Calculated properties

Calculations on a-Se0.78Si0.22 with r2SCAN+rVV10 (remark: a learned potential made the glass; this method failed its lab check; its conductivities tend to be low) yield a 100 K thermal conductivity by the Allen-Feldman (AF) method of 0.115 W/m·K, a 150 K thermal conductivity by the Allen-Feldman (AF) method of 0.124 W/m·K, a 200 K thermal conductivity by the Allen-Feldman (AF) method of 0.130 W/m·K, a 250 K thermal conductivity by the Allen-Feldman (AF) method of 0.133 W/m·K, a 400 K thermal conductivity by the Allen-Feldman (AF) method of 0.138 W/m·K and a 500 K thermal conductivity by the Allen-Feldman (AF) method of 0.139 W/m·K.
Calculations on Co0.63B0.24Nb0.13 metallic glass with r²SCAN (remark: a learned potential made the glass; this method failed its lab check) yield a phononic thermal conductivity kph at room temperature of 0.84 W/m·K.